First-principles data

When Ta<sub>3</sub>O<sub>7</sub>F(310) surface [Cmmm] is calculated with r²SCAN, the surface energy is 0.65 J/m². We ran r²SCAN on intermetallic NbWNi<sub>6</sub>(010) surface [Pmm2] (spin polarisation off) and found that its surface energy is 2.83 J/m². We ran r²SCAN on the (0001) surface plane of Ho<sub>6</sub>WO<sub>12</sub> (holmium tungsten oxide) [R-3] and found that its surface energy is 0.94 J/m². When the (112) surface plane of Sc<sub>2</sub>O (scandium oxide) [I4<sub>1</sub>/amd] is calculated with r²SCAN, the surface energy is 1.51 J/m². When the (10-1) surface plane of HfTi<sub>2</sub>O<sub>6</sub> (hafnium titanium oxide) [C2/m] is calculated with r²SCAN, the surface energy is 0.92 J/m². We ran r2SCAN+rVV10 on intermetallic Fe<sub>3</sub>Al<sub>8</sub>(201) surface [C2/c] and found that its surface energy is 1.74 J/m². When YBe<sub>2</sub>B<sub>5</sub>O<sub>11</sub>(301) surface [Pna2<sub>1</sub>] is calculated with r²SCAN (remark: may be polar), the surface energy is 1.48 J/m². When the (010) surface plane of BaCd<sub>2</sub>O<sub>3</sub> (barium cadmium oxide) [Immm] is calculated with r²SCAN, the surface energy is 0.72 J/m². When intermetallic La<sub>2</sub>Cu<sub>2</sub>Al(013) surface [Immm] is calculated with r²SCAN, the surface energy is 0.97 J/m². When the (100) surface plane of Ba<sub>2</sub>Ti<sub>3</sub>O<sub>8</sub> (barium titanium oxide) [P4bm] is calculated with r²SCAN (remark: perhaps lowered by a distortion), the surface energy is 0.76 J/m². We ran r2SCAN+rVV10 on the (010) surface of GaAl4Sb5 [Imm2] and found that its surface energy is 0.72 J/m². We ran r²SCAN on the (501) surface of BiRe2O6 [C2/c] and found that its surface energy is 1.32 J/m². When langasite-type TaGa<sub>3</sub>Sr<sub>3</sub>Si<sub>2</sub>O<sub>14</sub>(12-31) surface is calculated with r²SCAN, the surface energy is 1.33 J/m². We ran r²SCAN on GaYTeO<sub>6</sub>(11-24) surface [P-31c] and found that its surface energy is 1.32 J/m². When Zr<sub>5</sub>CSb<sub>3</sub>(11-20) surface [P6<sub>3</sub>/mcm] is calculated with r²SCAN, the surface energy is 1.17 J/m². We ran r2SCAN+rVV10 on the (0001) surface of SmAl3Br12 [P3121] (remark: may be polar) and found that its surface energy is 0.23 J/m². We ran r2SCAN+rVV10 on Ca<sub>4</sub>YO<sub>10</sub>B<sub>3</sub>(010) surface [Cm] and found that its surface energy is 2.39 J/m². We ran r²SCAN on the (101) surface plane of lapieite (NiCuSbS<sub>3</sub>) (spin polarisation off) and found that its surface energy is 0.43 J/m². We ran r²SCAN on the (0001) surface plane of CoTi<sub>3</sub>S<sub>6</sub> (cobalt titanium sulfide) [R-3] and found that its surface energy is 0.48 J/m². We ran r2SCAN+rVV10 on Ga<sub>2</sub>MgGeN<sub>4</sub>(102) surface [I-42m] and found that its surface energy is 2.23 J/m². We ran r²SCAN on the (113) surface of TaNbCu2Al2 [Amm2] and found that its surface energy is 2.42 J/m². We ran r2SCAN+rVV10 on MgNaBO<sub>3</sub>(11-2) surface [C2/c] and found that its surface energy is 1.27 J/m². We ran r²SCAN on the (11-20) surface plane of Fe<sub>5</sub>Si (iron silicide) [P-3m1] and found that its surface energy is 2.27 J/m². We ran r²SCAN on CdAg<sub>2</sub>GeSe<sub>4</sub>(103) surface [I-4] and found that its surface energy is 0.40 J/m². When CuAl2-type Fe<sub>2</sub>B(101) surface is calculated with r²SCAN, the surface energy is 2.63 J/m². When the (331) surface of Mg3MnSe4 [P-43m] is calculated with r2SCAN+rVV10 (remark: may be polar), the surface energy is 0.78 J/m². When the (101) surface plane of BaCdS<sub>2</sub> (barium cadmium sulfide) [Pnma] is calculated with r2SCAN+rVV10, the surface energy is 0.62 J/m². We ran r²SCAN on LiK<sub>2</sub>BO<sub>3</sub>(001) surface [C2] (remark: may be polar) and found that its surface energy is 0.77 J/m². When ordered Ba<sub>0.25</sub>Sr<sub>0.75</sub>O(310) surface [Pm-3m] is calculated with r²SCAN, the surface energy is 0.71 J/m². We ran r²SCAN on intermetallic NbW<sub>2</sub>Mo<sub>8</sub>(132) surface [C2/m] and found that its surface energy is 3.20 J/m². We ran r2SCAN+rVV10 on orthorhombic LaBO<sub>3</sub>(101) surface and found that its surface energy is 1.01 J/m². When the (110) surface plane of Ba<sub>2</sub>Cu<sub>2</sub>O<sub>3</sub> (barium copper oxide) [C2/m] is calculated with r²SCAN, the surface energy is 0.54 J/m².